rev-vdW-DF2 gives MoReSe₄ in #160 a density of states within about 0.2 eV of the Fermi energy of 0.623 states/eV per atom, a spin polarization P close to the Fermi level of 15.32 % and a largest single-site spin moment (m_max) of 0.372 μ_B.

DFT-r2SCAN gives PbGe₇ in #121 a density of states within about 0.2 eV of the Fermi energy of 0.031 states/eV per atom.

LAK gives ZrPt₂CoSi₄ in #6 a density of states within about 0.2 eV of the Fermi energy of 0.307 states/eV per atom.

PBE+D3(BJ) predicts that VSnSe₄ in #164 ([112̄0] axis strained uniaxially by +0.75%) has a density of states within about 0.2 eV of the Fermi energy of 0.440 states/eV per atom, a spin polarization P close to the Fermi level of 69.77 %, a largest single-site spin moment (m_max) of 1.259 μ_B, a strain-induced change in total energy of 0.295 meV/atom and a uniaxial stress σ (positive in tension) of 0.506 GPa.

DFT-PBEsol gives ordered W₀.₈Mo₀.₂N in #38 ([010] axis strained uniaxially by +1%) a density of states within about 0.2 eV of the Fermi energy of 0.528 states/eV per atom.

PW91 gives CaYAl₈ in #65 a density of states within about 0.2 eV of the Fermi energy of 0.539 states/eV per atom.

SCAN gives NbMo₃N₄ in #10 (keeping the HfMo₃N₄ lattice) a density of states within about 0.2 eV of the Fermi energy of 0.468 states/eV per atom.

DFT-PBE gives a sheet of TaWS₄ a density of states within about 0.2 eV of the Fermi energy of 0.410 states/eV per atom.

DFT-PBEsol gives YMnCo in #74 (+2% isotropic strain within the (001) plane) a density of states within about 0.2 eV of the Fermi energy of 1.019 states/eV per atom, a spin polarization P close to the Fermi level of -4.13 %, a largest single-site spin moment (m_max) of 2.278 μ_B, a strain-induced change in total energy of 5.295 meV/atom and an avg. in-plane stress (+ = tension) of 2.824 GPa.

DFT-PBEsol predicts that SnHgSeTe in #160 has a density of states within about 0.2 eV of the Fermi energy of 0.400 states/eV per atom and an average v_F of 8.165 10⁵ m/s.

DFT-r2SCAN gives MoCo2Al in Fm-3m a density of states within about 0.2 eV of the Fermi energy of 0.560 states/eV per atom, an average v_F of 3.149 10⁵ m/s, a spin polarization P close to the Fermi level of 92.12 % and a largest single-site spin moment (m_max) of 1.321 μ_B.

WC predicts that TaTiC₂ in #123 has a density of states within about 0.2 eV of the Fermi energy of 0.296 states/eV per atom and an average v_F of 6.967 10⁵ m/s.

DFT-PBE predicts that Ti₄CoNiCu₂ in #99 (+1.2% isotropic strain within the (110) plane) has a density of states within about 0.2 eV of the Fermi energy of 0.888 states/eV per atom, a spin polarization P close to the Fermi level of -17.70 %, a largest single-site spin moment (m_max) of 1.062 μ_B, a strain-induced change in total energy of 2.778 meV/atom and an avg. in-plane stress (+ = tension) of 2.756 GPa.

DFT-PBEsol predicts that LaNbCoAu in #38 has a density of states within about 0.2 eV of the Fermi energy of 0.878 states/eV per atom and an average v_F of 3.011 10⁵ m/s.

AM05 predicts that BaCaNb₂O₆ in #123 ([100] axis strained uniaxially by +0.75%) (remark: doubtful) has a density of states within about 0.2 eV of the Fermi energy of 0.241 states/eV per atom.

DFT (LDA) gives TiTaNbN₃ in #44 (+1.2% isotropic strain within the (010) plane) a density of states within about 0.2 eV of the Fermi energy of 0.421 states/eV per atom, a strain-induced change in total energy of 6.978 meV/atom and an avg. in-plane stress (+ = tension) of 8.870 GPa.